First-principles data

We ran MACE-MPA-0 (machine-learned potential) on Li2SOH2 (Pm) and found that its energy difference ΔE with respect to the Pmn21 ordered configuration is 5.468 meV atom⁻¹.
We ran r2SCAN meta-GGA on AgInS2 (P-4m2) and found that its energy difference ΔE with respect to the Pmn21 ordered configuration is -72.32 meV atom⁻¹.
When PdPtB (P2/m) is calculated with vdW-DF-cx (remark: doubtful: it includes the strain energy of another functional's geometry), the energy difference ΔE with respect to the Pmn21 ordered configuration is -10.48 meV atom⁻¹.
We ran DFT (PBEsol) on Cd4S3Se (Pc) and found that its energy difference ΔE with respect to the Pmn21 ordered configuration is 1.152 meV atom⁻¹.
When Cu3AsS4 (Pc) is calculated with DFT-LDA (remark: doubtful: it includes the strain energy of another functional's geometry), the energy difference ΔE with respect to the Pmn21 ordered configuration is 66.97 meV atom⁻¹.